[PBEsol] intermetallic Gd2Zn2In in No. 127: net magnetization = 3.01 μ_B/atom
[r2SCAN+D3(BJ)] As7 Bi1 S12 in No. 6, +1.6% biaxial strain in the (010) plane: length of lattice vector a = 11.18 Å, unit-cell parameter b = 3.569 Å, c-axis lattice parameter = 11.53 Å, mass per unit volume = 4.037 g cm⁻³, nearest-neighbor distance averaged over all atoms = 2.312 Å, min. As–1NN distance = 2.248 Å
[HSE06] intermetallic Ti3MoRu3Co in No. 99, +1% biaxial strain in the (100) plane (remark: doubtful): E(ε) − E(0) = 3.971 meV per atom, mean in-plane stress σ∥ (positive = tensile) = 4.404 GPa
[PET-OMat-S (machine-learned potential)] intermetallic Pt5PdCo6 in No. 71, +0.8% biaxial strain in the (001) plane: mean in-plane stress σ∥ (positive = tensile) = 1.782 GPa